Calculated properties

P4/mmm SrNb4O6(001) on Fm-3m Cu(111), fit 2; r2SCAN+rVV10; work of separation W_sep 1.45 J/m2; minimum atom–atom distance between film and substrate 3.00 Å; contact potential difference Φ(SrNb4O6) − Φ(Cu) -2.71 eV
B1 LaBi(100) on a body-centered cubic W(110) substrate; r2SCAN+rVV10; work of separation W_sep 2.22 J/m2; minimum atom–atom distance between film and substrate 2.88 Å; contact potential difference Φ(LaBi) − Φ(W) -1.26 eV
face-centered cubic Au(100) on a cubic RuSi(100) substrate; r2SCAN+rVV10 (remark: this method failed a lab check: work of separation); work of separation W_sep 2.72 J/m2
hexagonal Zr5Si3(10-10) on a tetragonal Zr5Te4(110) substrate; r2SCAN+rVV10; work of separation W_sep 2.24 J/m2; minimum atom–atom distance between film and substrate 2.79 Å; contact potential difference Φ(Zr5Si3) − Φ(Zr5Te4) -0.127 eV
loellingite FeAs2(010) on a thortveitite-type In2Si2O7(110) substrate; r2SCAN+rVV10; work of separation W_sep 0.681 J/m2; minimum atom–atom distance between film and substrate 1.85 Å; interface dipole -0.162 eV
rhombohedral ZnSnO3(11-20) on a tetragonal NiF2(100) substrate; r2SCAN+rVV10; work of separation W_sep 2.41 J/m2; minimum atom–atom distance between film and substrate 1.93 Å; interface dipole -0.709 eV
orthorhombic AgCuS(100) on an orthorhombic La3TaO7(110) substrate; r2SCAN+rVV10; work of separation W_sep 1.03 J/m2; minimum atom–atom distance between film and substrate 1.86 Å; interface dipole 2.70 eV
Cr(110)/tetragonal zirconia-structured HfO2(001) stack; r2SCAN+rVV10 (remark: this method failed a lab check: a work of adhesion's change between two substrates); work of separation W_sep 2.17 J/m2; work of adhesion (lesser of the work of separation and twice the metal surface energy) 2.17 J/m2; wetting angle 108 deg
Cr(110)/Ta2O5(100) stack; r2SCAN+rVV10 (remark: this method failed a lab check: a work of adhesion's change between two substrates); work of separation W_sep 1.95 J/m2; work of adhesion (lesser of the work of separation and twice the metal surface energy) 1.95 J/m2; wetting angle 112 deg
hexagonal Pr(0001) on a cubic BAs(110) substrate; r2SCAN+rVV10 (remark: this method failed a lab check: work of separation); work of separation W_sep 2.35 J/m2
I4/mmm VNi3(001) on P-4m2 AlInAs2(100) [zincblende (110)]; r2SCAN+rVV10 (remark: this method failed a lab check: work of separation); work of separation W_sep 2.86 J/m2
hexagonal Ti(0001) on an orthorhombic Ni2Si(001) substrate, coincidence cell 2; r2SCAN+rVV10; work of separation W_sep 4.85 J/m2; minimum atom–atom distance between film and substrate 2.32 Å; contact potential difference Φ(Ti) − Φ(Ni2Si) -0.00582 eV
cubic ZnSe(110) on a hexagonal InN(11-20) substrate; r2SCAN+rVV10; work of separation W_sep 0.840 J/m2; minimum atom–atom distance between film and substrate 1.94 Å; interface dipole 0.649 eV
orthorhombic NbB(001) on a triclinic Ca2V2O7(001) substrate; r2SCAN+rVV10 (remark: this method failed a lab check: work of separation); work of separation W_sep 2.02 J/m2
tetragonal InGaSb2(100) [zincblende (110)] on a rhombohedral MgPSe3(0001) substrate; r2SCAN+rVV10; work of separation W_sep 0.194 J/m2; minimum atom–atom distance between film and substrate 3.69 Å; interface dipole 0.0693 eV
orthorhombic Nb5B6(010) on a tetragonal CsAuCl3(001) substrate; r2SCAN+rVV10 (remark: this method failed a lab check: work of separation); work of separation W_sep 2.76 J/m2
orthorhombic YGe3(010) on a 3C-Ag(110) substrate, coincidence cell 2; r2SCAN+rVV10; work of separation W_sep 2.23 J/m2; minimum atom–atom distance between film and substrate 2.71 Å; contact potential difference Φ(YGe3) − Φ(Ag) -1.58 eV
body-centered cubic Na(110) on a face-centered cubic Ac(111) substrate; r2SCAN+rVV10; work of separation W_sep 0.851 J/m2; minimum atom–atom distance between film and substrate 3.77 Å; contact potential difference Φ(Na) − Φ(Ac) -0.192 eV
tetragonal Ta2B(211) on a B32 LiGa(100) substrate; r2SCAN+rVV10; work of separation W_sep 2.89 J/m2; minimum atom–atom distance between film and substrate 2.18 Å; contact potential difference Φ(Ta2B) − Φ(LiGa) 0.797 eV
tetragonal Ti5Te4(100) on a fcc Cu(100) substrate, coincidence cell 3; r2SCAN+rVV10; work of separation W_sep 1.00 J/m2; minimum atom–atom distance between film and substrate 2.47 Å; contact potential difference Φ(Ti5Te4) − Φ(Cu) -0.840 eV
hexagonal WC(11-20) on a monoclinic MoO2(100) substrate; r2SCAN+rVV10; work of separation W_sep 3.11 J/m2; minimum atom–atom distance between film and substrate 1.96 Å; contact potential difference Φ(WC) − Φ(MoO2) 0.370 eV
rhombohedral Al2O3(01-12) on a cubic BaTe(100) substrate; r2SCAN+rVV10; work of separation W_sep 0.917 J/m2; minimum atom–atom distance between film and substrate 2.76 Å; interface dipole 0.471 eV
NiAl(110)/Sr2TiO4(001) stack; r2SCAN+rVV10 (remark: this method failed a lab check: a work of adhesion's change between two substrates); work of separation W_sep 1.16 J/m2; work of adhesion (lesser of the work of separation and twice the metal surface energy) 1.16 J/m2; wetting angle 115 deg
F-43m TmNiSb(110) on Fd-3m Si(110); r2SCAN+rVV10; work of separation W_sep 2.23 J/m2; minimum atom–atom distance between film and substrate 2.28 Å; interface dipole -1.28 eV
tetragonal Si3Ge(210) [diamond structure (310)] on a chalcopyrite CuAlTe2(001) substrate; r2SCAN+rVV10; work of separation W_sep 1.05 J/m2; minimum atom–atom distance between film and substrate 2.35 Å; interface dipole -0.572 eV
tetragonal Ti5Si4(001) on an orthorhombic NiSi(001) substrate; r2SCAN+rVV10; work of separation W_sep 3.59 J/m2; minimum atom–atom distance between film and substrate 2.16 Å; contact potential difference Φ(Ti5Si4) − Φ(NiSi) -0.558 eV
body-centered cubic Na(100) on a hexagonal PtSn(10-10) substrate; r2SCAN+rVV10; work of separation W_sep 1.38 J/m2; minimum atom–atom distance between film and substrate 2.90 Å; contact potential difference Φ(Na) − Φ(PtSn) -1.89 eV
hexagonal LaGa2(10-11) on a chalcopyrite CuAlTe2(110) substrate; r2SCAN+rVV10 (remark: this method failed a lab check: work of separation); work of separation W_sep 1.20 J/m2
stannite-type Ag2ZnSnS4(001) on a rhombohedral NaInS2(10-14) substrate; r2SCAN+rVV10; work of separation W_sep 0.587 J/m2; minimum atom–atom distance between film and substrate 2.76 Å; interface dipole 0.444 eV
bct In(101) on a rhombohedral SnSb2Te4(0001) substrate; r2SCAN+rVV10 (remark: this method failed a lab check: work of separation); work of separation W_sep 0.444 J/m2
body-centered cubic Na(110) on a B2 NdZn(110) substrate; r2SCAN+rVV10; work of separation W_sep 0.892 J/m2; minimum atom–atom distance between film and substrate 3.18 Å; contact potential difference Φ(Na) − Φ(NdZn) -0.561 eV
Pmc21 AlInN2(100) [wurtzite (11-20)] on P-3m1 Pr2O2Se(01-11); r2SCAN+rVV10; work of separation W_sep 1.54 J/m2; minimum atom–atom distance between film and substrate 1.78 Å; interface dipole 0.741 eV